First-principles data

- Sc3Rh4Ga intermetallic in R-3m, No. 166: r2SCAN bulk resistivity times mean free path along the axis where the product is largest 51.4 ×10⁻¹⁶ Ω m²
- TiNi6Al3 in P21/m: r2SCAN bulk resistivity times mean free path along the axis where the product is largest 28.1 ×10⁻¹⁶ Ω m²
- ordered Mg0.5Zn0.5 in Cmmm, No. 65: r2SCAN bulk resistivity times mean free path along the axis where the product is largest 10.8 ×10⁻¹⁶ Ω m²
- vanadium gallium nitride (V2GaN) in R-3m, No. 166: r2SCAN bulk resistivity times mean free path along the axis where the product is largest 51.8 ×10⁻¹⁶ Ω m²
- barium protactinium selenide (BaPa2Se5) in I4/mcm, No. 140: r2SCAN+rVV10 bulk resistivity times mean free path along the axis where the product is largest 276 ×10⁻¹⁶ Ω m², transport spin polarization 100 %
- La2RhIrIn4 intermetallic in Amm2, No. 38: r2SCAN bulk resistivity times mean free path along the axis where the product is largest 22.8 ×10⁻¹⁶ Ω m²
- magnesium manganese carbide (MgMn3C) in P4mm, No. 99: r2SCAN bulk resistivity times mean free path along the axis where the product is largest 134 ×10⁻¹⁶ Ω m²
- Zn3Sn intermetallic in P-1, No. 2: r2SCAN bulk resistivity times mean free path along the axis where the product is largest 18.1 ×10⁻¹⁶ Ω m²
- Rh2Pd4Pt5 intermetallic in C2/m, No. 12: r2SCAN bulk resistivity times mean free path along the axis where the product is largest 10.1 ×10⁻¹⁶ Ω m², transport spin polarization 21 %
- ordered Hf0.5Ti0.5NbC2 in P2/m, No. 10: r2SCAN bulk resistivity times mean free path along the axis where the product is largest 11.3 ×10⁻¹⁶ Ω m²
- Li3PuTi2Se6 in C2/m: r2SCAN bulk resistivity times mean free path along the axis where the product is largest 782 ×10⁻¹⁶ Ω m², transport spin polarization 100 %
- magnesium cobalt boride (MgCo3B2) in P6422, No. 181: r2SCAN bulk resistivity times mean free path along the axis where the product is largest 82.6 ×10⁻¹⁶ Ω m²